First-principles data

We ran r²SCAN on Ge transport along the Σ9 (221) symmetric [11̄0]-tilt grain boundary in face-centered cubic Cu (remark: this method missed its lab check) and found that its Em of the substitutional Ge–Cu vacancy pair along [11̄0] is 0.45 eV, its Em of the substitutional Ge–Cu vacancy pair along [114̄] is 0.53 eV, its Em^[11̄0] (Ge interstitial/interstitialcy) is 0.44 eV and its Em^[114̄] (Ge interstitial/interstitialcy) is 0.55 eV.